DFT results

GGA-PBEsol predicts that CsKAgInCl6 (F-43m) (remark: doubtful: the cell and its end members may not have kept one structure) has an energy of mixing from Cs2AgInCl6 and K2AgInCl6 in the Fm-3m structure of 0.761 meV/atom. PBE+D3(BJ) gives Hf3Se4Te2 (P-3m1) a lattice constant a of 3.756 Å and a lattice constant c of 18.84 Å. PBE+D3(BJ) gives ordered Mg0.5Zn0.5Cl2 (C2/m) a lattice constant a of 11.87 Å, a lattice constant b of 3.584 Å, a lattice constant c of 6.199 Å and a β of the conventional cell of 100.0 °. GGA-PBE predicts that C on the N site (site 1 of 2) in beta-silicon nitride (site fraction 1/16) (remark: doubtful: it includes the strain energy of another functional's geometry) has a substitution energy of 3.4 eV. GGA-PBE predicts that the (100) surface of Pt2GeSi (Pmn21) (7.3 Å film) has a mean distance to the nearest neighbour of 2.421 Å, a distance between the film's outermost nuclei of 5.887 Å and a shortest distance between two atoms of 2.358 Å. GGA-PBE gives the (100) surface of Si3CGe2 (I-4m2) (slab thickness = 7.3 Å) a surface energy of 0.9 J/m2. PBE+D4 predicts that N on the C site (site 1 of 5) in 15R-silicon carbide (site fraction 1/20) (remark: doubtful: it includes the strain energy of another functional's geometry) has a substitution energy of -0.4 eV. PET-MAD-S 1.6 (machine-learned potential) predicts that Br on the S site (site 2 of 3) in NbMoS3Se (P3m1) (site fraction 1/12) (remark: doubtful: it includes the strain energy of another functional's geometry) has a substitution energy of 0.8 eV. r²SCAN+rVV10 gives S substituting for N (site 3 of 4) in HfTi6N7 (I4/mmm) (7.14% S) a density of states within about 0.4 eV of the Fermi level of 0.373 states/eV per atom. PET-OMat-S (machine-learned potential) predicts that a neutral Co vacancy (site 2 of 2) in ordered Ta0.5Nb0.5Co3 (P-6m2) (relative to the pure elements, supercell of 24 atoms) has a defect formation energy of 1.9 eV. GGA-PBEsol predicts that the (001) surface of lanthanum orthoantimonate (Pbcn) (slab thickness = 7.7 Å) has a calculated band gap of 2.2 eV. PET-OMat-S (machine-learned potential) gives I substituting for Br in Na6O2BrCl (Fm-3m) (1 in 4) a substitution energy of 0.7 eV. PBE0@PBE predicts that the (100) surface of MgZn2SeTe2 (Imm2) (slab thickness = 6.4 Å) has an ionization energy of 6.3 eV. WC gives CaMg3F8 (Pm-3m) (remark: doubtful: it includes the strain energy of another functional's geometry) an energy of mixing from CaF2 and MgF2 in the Fm-3m structure of 33.44 meV/atom. PBE+D3(BJ) gives a sheet of TaSnS2Se2 (Pm) (2 layers) a mean distance to the nearest neighbour of 2.530 Å, a height between the outermost atoms of 8.989 Å and a mean spacing of the layers of 5.840 Å. HSEsol predicts that HfSnS2Se2 (P3m1) has a calculated widest gap near the Fermi level of 1.260 eV and a calculated gap between filled and empty levels of 1.260 eV.